Calculated properties

DD-PBE0 on HSE06 geometries run on gallium phosphide GaP, vacant Ga site neighboring an O-for-P substitution, charge -1, spin 1/2, about C1 symmetry, nucleus: P with 3 Ga at 2.32 to 2.36 Å, 3.44 Å from the atom with the most spin (remark: the isotropic part lacks core polarization) finished: isotropic ³¹P hyperfine coupling a = 406 MHz, axial ³¹P hyperfine coupling b (A∥ = a + 2b) = 88.0 MHz
RPBE//rev-vdW-DF2 run on reaction Ti(N(CH3)2)3Cp(g) + 2 SiH3CH3(g) → TiSi2(s) + CpH(g) + HN(CH3)2(g) + 2 CH3NCH2(g) + 2 H2(g) + 2 CH4(g) (remark: this method missed its lab check, putting depositions too far uphill) finished: electronic reaction energy = 1.29 eV, reaction free energy with each gas at 1 bar (200 °C) = -2.07 eV, reaction free energy with each gas at 1 bar (300 °C) = -2.73 eV, reaction free energy with each gas at 1 bar (400 °C) = -3.38 eV
ωB97X-D3(BJ) run on the reactant complex of the gas-phase protolysis W(OH)Br4 + H2O → W(OH)2Br3 + HBr, doublet finished: W-Br distance (bond that the reaction breaks) = 2.47 Å, W-Br Mayer bond order (bond that the reaction breaks) = 1.02, H-O distance (bond that the reaction breaks) = 0.97 Å, H-O Mayer bond order (bond that the reaction breaks) = 0.93, W-O distance (bond that the reaction forms) = 2.25 Å, W-O Mayer bond order (bond that the reaction forms) = 0.43
binary-encounter-Bethe (BEB) theory on G0W0 levels//ωB97X-D3(BJ) run on gaseous SnMe3(tBu), name: (tert-butyl)trimethyltin (remark: not checked against measurements) finished: electron energy at the peak of the ionization cross section = 68 eV
r²SCAN+rVV10 run on low-cristobalite SiO2 (101) facet terminated by single silanols at 4.9/nm², surface O atom (bonded to Si, and to W of the adsorbate; 0.1 Å above the adsorbate-free surface's top heavy atom) beside the adsorbed product of the step O-WF5* + H2O2 → O-WF4(OOH)* + HF (earlier: WF6 binds at O-H and loses F as HF), adsorbate coverage of 0.61 per nm² (remark: the product may have lower forms) finished: bond length O-Si = 1.64 Å, bond length O-W (to the adsorbate) = 1.84 Å
r²SCAN+rVV10 run on antipolar orthorhombic Pbca HfO2 with a gadolinium cation fraction of 6.25% and a compensating oxygen-vacancy concentration of 1.56% of O sites, film constrained in plane to the (111) net of the polar phase, biaxially strained by +3%, own lowest-energy orientation, alloy modeled by one Hf30Gd2O63 SQS (remark: not checked against measurements) finished: shortest edge of the pseudocubic cell = 5.117 Å, middle edge of the pseudocubic cell = 5.131 Å, longest edge of the pseudocubic cell = 5.288 Å
binary-encounter-Bethe (BEB) theory on G0W0 levels//ωB97X-D3(BJ) run on gaseous NI, name: nitrogen monoiodide (remark: not checked against measurements) finished: total electron-impact ionization cross section at 100 eV = 6.37 Å², total electron-impact ionization cross section at 200 eV = 4.86 Å², total electron-impact ionization cross section at 500 eV = 2.77 Å², total electron-impact ionization cross section at 1000 eV = 1.65 Å²
rev-vdW-DF2//r²SCAN+rVV10 run on initially unpassivated rhodium (111) surface with chlorine adsorbed to an areal density of 5.4 atoms/nm², removal of one surface atom as RhCl3(g), A = 0.75 nm² per surface cell (remark: not checked against measurements; an upper bound; r2SCAN+rVV10's magnetism here may be an artefact) finished: removal energy (at the easiest site found, with any ligands taken from the surface) = 7.58 eV
r²SCAN with semicore states run on amorphous ternary oxide containing indium and zinc in a mole ratio of 1 to 5, Zn atom (bonded to 4 O at 1.96 to 2.03 Å), quenched, defect-free, sample ID 4 (remark: such values missed their lab check; a learned potential made the glass) finished: quadrupole coupling C_Q of ⁶⁷Zn = -20.8 MHz
LAK on r²SCAN geometries run on Si3Ge (P-4m2) with C on 1.56% of the Ge sites (1.9×10²⁰ cm⁻³), ordered alloy, periodic array of neutral dopants, at the undoped r2SCAN lattice, no spin-orbit coupling (remark: not checked against measurements) finished: energy of the conduction valley at 0.33 of the way from Γ to Z relative to the band edge (undoped host) = 0.156 eV, change on doping in the energy of the conduction valley at 0.33 of the way from Γ to Z relative to the band edge = -0.003 eV
binary-encounter-Bethe (BEB) theory on G0W0 levels//ωB97X-D3(BJ) run on gaseous Te(iPr)F, name: fluoro(isopropyl)tellurium (remark: not checked against measurements) finished: electron-impact ionization rate coefficient (Maxwellian electrons, kT = 2 eV) = 6.7e-16 m³/s, electron-impact ionization rate coefficient (Maxwellian electrons, kT = 3 eV) = 4.2e-15 m³/s, electron-impact ionization rate coefficient (Maxwellian electrons, kT = 5 eV) = 2.3e-14 m³/s, electron-impact ionization rate coefficient (Maxwellian electrons, kT = 10 eV) = 1.1e-13 m³/s
PBEsol on HSE06 geometries run on gallium nitride GaN, Zn-for-Ga substitution neighboring a Mn-for-Ga substitution, charge -1, spin 2, about Cs symmetry, nucleus: N with 1 Mn at 1.89 Å, 2 Ga at 1.91 Å and 1 Zn at 2.09 Å, 1.89 Å from the atom with the most spin finished: isotropic ¹⁴N hyperfine coupling a = 0.31 MHz, axial ¹⁴N hyperfine coupling b (A∥ = a + 2b) = -1.39 MHz, net spin on the atom (in its Voronoi cell) = 0.015 electrons
rev-vdW-DF2//r²SCAN+rVV10 run on SiMe3Cl adsorbed on GaAs(100)-(2×2), ending in As dimers with one H each, molecularly adsorbed at 0.78 per nm² (remark: not checked against measurements) finished: adsorption energy (negative if bound) = -0.40 eV
HSE run on Si, Se on a lattice site neighboring Au on a lattice site, q = 0, S = 1/2, approximate Cs symmetry (remark: sensitive to the k-mesh) finished: net spin on all the Au atoms = 0.20 electrons, net spin on all the Se atoms = 0.01 electrons, net spin on all the Si atoms = 0.79 electrons
rev-vdW-DF2 run on bilayer of ZrSSe (S-Zr-Se from the bottom) on ZrSSe (Se-Zr-S from the bottom) sliding from AcB CbA to AcB AcB stacking, site letters run upward through the stack, cations lowercase and anions uppercase (remark: not checked against measurements) finished: lattice constant (fixed at the lone layer's) = 3.713 Å
vdW-DF2 run on SiMe3(NMe2) adsorbed on TiN(111), with a full layer of F in the places of the next N, molecularly adsorbed at 1.08 per nm² (remark: not checked against measurements; an idealized termination) finished: adsorption energy (negative if bound) = -0.50 eV
r²SCAN+rVV10 run on β-Si3N4 (10-10) surface without adsorbates, surface N atom (bonded to 3 Si; 2.1 Å below the adsorbate-free surface's top heavy atom) beside intact adsorbed acetic acid, adsorbate coverage of 0.76 per nm² (remark: at best metastable, as a reacted form is lower; a bond of the surface opens) finished: shortest bond length N-Si = 1.69 Å, longest bond length N-Si = 1.72 Å
DLPNO-CCSD(T)/CBS//B3LYP-D4 plus ωB97M-V/SMD solvation run on aqueous reaction SiF3-NHSiH3 + F⁻ (Si–N cleavage, SiN_x cluster model), associative alternative to the lowest reaction path identified, at 1 M etchant with 2 more explicit waters (remark: this method missed its lab check; ωB97M-V's Si-N barriers are far below those from measured etch rates) finished: Gibbs energy barrier at 25 °C (largest rise from the reactants or any minimum reached first) = 40.3 kJ/mol
r²SCAN run on V_Ga near the a-HfO2/a-InGaZnO4 interface, a-InGaZnO4 side of interface 1, d = 1.0 Å (remark: one site in one model; a metastable level in HSE06; the glass itself may hold the carrier; the defect moves or rebonds away from this site; the same calculation in HSE06 missed its lab check) finished: transition level above valence band of amorphous InGaZnO4 (-2/-3) = 1.17 eV
DD-PBE0 on HSE06 geometries run on wurtzite AlN in P63mc, Fe on Al's site, charge +1, spin 2, about C3v symmetry, nucleus: Al with 4 N at 1.87 to 1.90 Å, 3.14 Å from the atom with the most spin, mean of 6 alike (remark: the sign means little, as η is near 1) finished: quadrupole coupling eQVzz/h of ²⁷Al = -2.60 MHz
HSE run on substitutional C on the Si site with added F near the SiO2/4H-SiC{0001} interface, at a depth of 5.8 Å in 4H-SiC, measured from interface 1 between its Si face (0001) and SiO2 (remark: one site in one model; not checked against measurements) finished: binding energy (positive if bound) relative to interstitial F 7.3 Å into the 4H-SiC (Fermi level at mid-gap of 4H-SiC) = 0.09 eV, binding energy (positive if bound) relative to interstitial F 7.3 Å into the 4H-SiC (Fermi level at the CBM of 4H-SiC) = -0.28 eV
harmonic transition-state theory on RPBE//rev-vdW-DF2 run on reaction Mo(C6H6)2* + O* → Mo(C6H6)* + cyclo[CH(O)CHCHCHCHCH]* on Mo(321) (remark: an adsorbate's ring lies on the surface, and has nearly left its metal; the barrier may be far too high, as the path may not begin at the reactant's lowest pose; only an estimate, as no saddle converged) finished: log10 of the forward rate constant in s⁻¹ (200 °C, per site at unit coverages) = -16.9, log10 of the forward rate constant in s⁻¹ (300 °C, per site at unit coverages) = -11.6, log10 of the forward rate constant in s⁻¹ (400 °C, per site at unit coverages) = -7.9
r²SCAN on HSE06 geometries run on cubic diamond (C), O on a lattice site neighboring O on a lattice site, charge +1, spin 1/2, about Cs symmetry, nucleus: C with 4 C at 1.54 to 1.55 Å, 2.51 Å from the atom with the most spin, mean of 2 alike finished: net spin on the atom (in its Voronoi cell) = 0.011 electrons
ωB97M-V//r²SCAN+rVV10 run on InAs (110) surface, otherwise clean, reaction AsH3(g) + CH3* → AsH2* + CH4(g) (exchange with a surface group; the molecule's H atom bonds to the surface group's C atom, and the rest of the molecule stays on the surface) at a surface In atom, with an H-terminated As neighbour, 1.57 nm² supercell (remark: not checked against measurements) finished: adsorption energy before reaction (negative if bound) = -0.68 eV, reaction energy (from the separated reactants to the separated products) = -1.10 eV, reaction energy (from the separated reactants to the adsorbed products, before desorption) = -1.38 eV, desorption energy of the gaseous product = 0.29 eV
r²SCAN-D4//ωB97X-D3(BJ) run on homogeneous gas-phase reaction of the Zr(N(CH3)2)4 precursor with Si2H6 (silylated product Zr(N(CH3)2)3(SiH3), byproduct SiH3N(CH3)2) (remark: not checked against measurements) finished: activation enthalpy at 298 K (from separated reactants, singlet path) = 45.6 kJ/mol
PBEsol on r²SCAN geometries run on Pt-Al compound PtAl2 in Fm-3m, No. 225, Ca-for-Pt substitution, element-rich limits at μ_i = μ_i(pure element) or where a vacancy formation energy reaches zero, other compounds neglected (remark: not checked against measurements) finished: solution energy (Pt-rich, Ca from bulk Ca) = 3.55 eV, solution energy (Al-rich, Ca from bulk Ca) = 0.95 eV
r²SCAN+rVV10 run on bare Ge(111), with adatoms and rest atoms (2×2), etch step CF3I(g) → CF3 (on 1 Ge) + I (on 1 Ge) (CF3I breaking its C-I bond), 1.66 nm² slab model finished: I-C distance at the transition state (a bond that the reaction breaks) = 2.71 Å
r²SCAN on HSE06 geometries run on Si2N2O in Cmc21, No. 36, P-for-Si substitution neighboring a C-for-N substitution, charge -1, spin 1/2, about C1 symmetry, nucleus: O with 2 Si at 1.60 to 1.62 Å, 3.87 Å from the atom with the most spin (remark: this charge is never the stable one) finished: quadrupole coupling eQVzz/h of ¹⁷O = -4.97 MHz, net spin on the atom (in its Voronoi cell) = 0.007 electrons
r²SCAN+rVV10 run on EtSH adsorbed on fluorinated bixbyite In2O3(111), with 10.1 F per nm², molecularly adsorbed at 0.56 per nm² (remark: not checked against measurements; one of several forms of this termination) finished: adsorption energy (negative if bound) = -1.34 eV
RPBE on r²SCAN geometries run on iridium silicide IrSi in Pnma, No. 62, vacancy-mediated Al diffusion, Si sublattice, paired with V_Si, lattice parameters b < a < c (remark: the same calculation in r2SCAN missed its lab check) finished: activation energy of diffusion at a fixed vacancy concentration = 0.95 eV
DD-PBE0 on HSE06 geometries run on sapphire (Al2O3), Zr-for-Al substitution neighboring a Hf-for-Al substitution, charge -1, spin 1/2, about C1 symmetry, nucleus: Al with 6 O at 1.82 to 1.99 Å, 3.5 Å from the atom with the most spin finished: quadrupole coupling eQVzz/h of ²⁷Al = -4.14 MHz, net spin on the atom (in its Voronoi cell) = 0.005 electrons
r²SCAN with HSE06 band edges run on InAlP2 in P-4m2, Ga on Al's site, in the growth that favours it most, with chemical potentials relative to the elements of -0.29 eV for Ga and -0.74 eV for Al (remark: not checked against measurements) finished: formation energy with Fermi level at valence band top (charge 0) = 0.06 eV, formation energy with Fermi level in mid gap = 0.06 eV